First-principles data

Cu2HgSnS4 in I-42m, zinc interstitial defect (Zn_i) | the study of a defect (r2SCAN, against HSE06's band edges) | formation energy of the defect with the Fermi level at mid-gap, under growth conditions that favour it: 1.98 eV | interstitial E_f at E_F = E_g/2 (elemental chemical potential): 0.49 eV